Calculated properties

Formula & Symmetry & Case & Method & Remark & Result \\
\hline
aluminium & Fm-3m & freestanding (111) thin film (t = 2.3 nm), number of atomic layers N = 10 & DFT (r2SCAN) & - & relaxed interlayer spacing (layers 1 and 2 from the top) 2.315 Å; relaxed interlayer spacing (layers 2 and 3 from the top) 2.301 Å; relaxed interlayer spacing (layers 3 and 4 from the top) 2.307 Å \\
titanium disilicide & Fddd & freestanding (010) thin film (t = 0.62 nm), 9-atomic-layer slab, Si termination on both sides, each truncated 0.72 Å above the underlying Ti layer, axes chosen so that a < b < c & DFT (r2SCAN) & - & relaxed interlayer spacing (layers 1 and 2 from the top) 0.686 Å; relaxed interlayer spacing (layers 2 and 3 from the top) 0.594 Å; relaxed interlayer spacing (layers 3 and 4 from the top) 0.430 Å \\
platinum & Fm-3m & freestanding (100) thin film (t = 0.78 nm), number of atomic layers N = 4 & DFT (PBEsol) & - & relaxed interlayer spacing (layers 1 and 2 from the top) 1.899 Å; relaxed interlayer spacing (layers 2 and 3 from the top) 1.931 Å; relaxed interlayer spacing (layers 3 and 4 from the top) 1.899 Å \\
nickel monosilicide & Pnma & freestanding (010) thin film (t = 1.84 nm), 11 atomic planes, ordered array of 3.5 F adatoms per nm² on the upper surface & DFT (r2SCAN) & - & relaxed interlayer spacing (layers 1 and 2 from the top) 1.518 Å; relaxed interlayer spacing (layers 2 and 3 from the top) 1.656 Å; relaxed interlayer spacing (layers 3 and 4 from the top) 1.663 Å \\
elemental ruthenium & P6₃/mmc & freestanding (0001) thin film (t = 0.64 nm), 3 atomic planes, ordered array of 7.9 H adatoms per nm² on the upper surface & DFT (r2SCAN) & - & relaxed interlayer spacing (layers 1 and 2 from the top) 2.083 Å; relaxed interlayer spacing (layers 2 and 3 from the top) 2.054 Å \\
metallic rhodium & Fm-3m & freestanding (111) thin film (t = 3.08 nm), number of atomic layers N = 14 & DFT (r2SCAN) & magnetic here, unlike the bulk, perhaps spuriously & relaxed interlayer spacing (layers 1 and 2 from the top) 2.156 Å; relaxed interlayer spacing (layers 2 and 3 from the top) 2.180 Å; relaxed interlayer spacing (layers 3 and 4 from the top) 2.205 Å \\
rhodium aluminide & Pm-3m & freestanding (110) thin film (t = 1.05 nm), 5 atomic planes, ordered array of 8 F adatoms per nm² on the upper surface & DFT (r2SCAN) & - & relaxed interlayer spacing (layers 1 and 2 from the top) 2.154 Å; relaxed interlayer spacing (layers 2 and 3 from the top) 2.083 Å; relaxed interlayer spacing (layers 3 and 4 from the top) 2.106 Å \\
tantalum(III) nitride & P-6m2 & freestanding (10-10) thin film (t = 0.51 nm), 4 atomic layers thick, inequivalent surfaces, Ta termination on top & DFT (r2SCAN) & - & relaxed interlayer spacing (layers 1 and 2 from the top) 0.866 Å; relaxed interlayer spacing (layers 2 and 3 from the top) 1.728 Å; relaxed interlayer spacing (layers 3 and 4 from the top) 0.622 Å \\
RuAl & Pm-3m & free-standing 0.63 nm thick (110) film, 3 atomic layers, with 7.9 F atoms/nm² adsorbed in an ordered layer on the top face & DFT (r2SCAN) & - & relaxed interlayer spacing (layers 1 and 2 from the top) 2.072 Å; relaxed interlayer spacing (layers 2 and 3 from the top) 2.079 Å \\
columbium & Im-3m & freestanding (100) thin film (t = 2.99 nm), number of atomic layers N = 18 & DFT (r2SCAN) & - & relaxed interlayer spacing (layers 1 and 2 from the top) 1.449 Å; relaxed interlayer spacing (layers 2 and 3 from the top) 1.652 Å; relaxed interlayer spacing (layers 3 and 4 from the top) 1.712 Å \\
titanium(III) nitride & Fm-3m & freestanding (111) thin film (t = 0.37 nm), 3-layer slab, Ti-terminated on both sides & DFT (r2SCAN) & magnetic here, unlike the bulk, perhaps spuriously & relaxed interlayer spacing (layers 1 and 2 from the top) 1.144 Å; relaxed interlayer spacing (layers 2 and 3 from the top) 1.144 Å \\
WC & P-6m2 & free-standing 4.12 nm thick (0001) film, 29 atomic layers, both faces W-terminated & DFT (r2SCAN) & - & relaxed interlayer spacing (layers 1 and 2 from the top) 1.355 Å; relaxed interlayer spacing (layers 2 and 3 from the top) 1.445 Å; relaxed interlayer spacing (layers 3 and 4 from the top) 1.409 Å \\
molybdenum monophosphide & P-6m2 & freestanding (0001) thin film (t = 0.8 nm), ordered array of 5.5 hydrogen adatoms per nm² on the upper face of 5 atomic layers ending in molybdenum on both sides & DFT (r2SCAN) & magnetic here, unlike the bulk, perhaps spuriously & relaxed interlayer spacing (layers 1 and 2 from the top) 1.488 Å; relaxed interlayer spacing (layers 2 and 3 from the top) 1.618 Å; relaxed interlayer spacing (layers 3 and 4 from the top) 1.677 Å \\
scandium trialuminide & Pm-3m & freestanding (110) thin film (t = 0.43 nm), 3-layer slab, Al-terminated on both sides & DFT (r2SCAN) & magnetic here, unlike the bulk, perhaps spuriously & relaxed interlayer spacing (layers 1 and 2 from the top) 1.404 Å; relaxed interlayer spacing (layers 2 and 3 from the top) 1.404 Å \\
CoSi2 & Fm-3m & free-standing 0.82 nm thick (111) film, 8 atomic layers, both faces Si-terminated and cut 1.53 Å above the next Si layer & DFT (r2SCAN) & - & relaxed interlayer spacing (layers 1 and 2 from the top) 1.447 Å; relaxed interlayer spacing (layers 2 and 3 from the top) 0.834 Å; relaxed interlayer spacing (layers 3 and 4 from the top) 0.890 Å \\
cobalt metal & P6₃/mmc & freestanding (0001) thin film (t = 1.39 nm), number of atomic layers N = 7 & DFT (PBEsol) & - & relaxed interlayer spacing (layers 1 and 2 from the top) 1.925 Å; relaxed interlayer spacing (layers 2 and 3 from the top) 2.006 Å; relaxed interlayer spacing (layers 3 and 4 from the top) 1.970 Å \\
tantalum monoarsenide & I4₁md & freestanding (100) thin film (t = 1.72 nm), number of atomic layers N = 10 & DFT (r2SCAN) & - & relaxed interlayer spacing (layers 1 and 2 from the top) 1.686 Å; relaxed interlayer spacing (layers 2 and 3 from the top) 1.765 Å; relaxed interlayer spacing (layers 3 and 4 from the top) 1.711 Å \\
NiSi2 & Fm-3m & free-standing 2.87 nm thick (100) film, 21 atomic layers, both faces Si-terminated & DFT (r2SCAN) & - & relaxed interlayer spacing (layers 1 and 2 from the top) 1.498 Å; relaxed interlayer spacing (layers 2 and 3 from the top) 1.246 Å; relaxed interlayer spacing (layers 3 and 4 from the top) 1.351 Å \\
gold & Fm-3m & freestanding (111) thin film (t = 0.48 nm), number of atomic layers N = 2 & DFT (r2SCAN) & - & relaxed interlayer spacing (layers 1 and 2 from the top) 2.451 Å \\
molybdenum & Im-3m & freestanding (100) thin film (t = 1.1 nm), 7 atomic planes, ordered array of 10.1 F adatoms per nm² on the upper surface & DFT (r2SCAN) & - & relaxed interlayer spacing (layers 1 and 2 from the top) 1.533 Å; relaxed interlayer spacing (layers 2 and 3 from the top) 1.575 Å; relaxed interlayer spacing (layers 3 and 4 from the top) 1.562 Å \\
tungsten silicide & I4/mmm & freestanding (110) thin film (t = 0.68 nm), 3 atomic planes, ordered array of 5.6 H adatoms per nm² on the upper surface & DFT (r2SCAN) & - & relaxed interlayer spacing (layers 1 and 2 from the top) 2.282 Å; relaxed interlayer spacing (layers 2 and 3 from the top) 2.254 Å \\
dimolybdenum nitride & I4₁/amd & freestanding (100) thin film (t = 0.43 nm), number of atomic layers N = 2 & DFT (r2SCAN) & - & relaxed interlayer spacing (layers 1 and 2 from the top) 2.048 Å \\
NbAs & I41md & free-standing 0.69 nm thick (100) film, 4 atomic layers & DFT (r2SCAN) & - & relaxed interlayer spacing (layers 1 and 2 from the top) 1.629 Å; relaxed interlayer spacing (layers 2 and 3 from the top) 1.824 Å; relaxed interlayer spacing (layers 3 and 4 from the top) 1.629 Å \\
PtSi & Pnma & free-standing 0.6 nm thick (001) film, 8 atomic layers, both faces Si-terminated and cut 0.66 Å above the next Pt layer & DFT (r2SCAN) & - & relaxed interlayer spacing (layers 1 and 2 from the top) 0.931 Å; relaxed interlayer spacing (layers 2 and 3 from the top) 0.270 Å; relaxed interlayer spacing (layers 3 and 4 from the top) 0.598 Å \\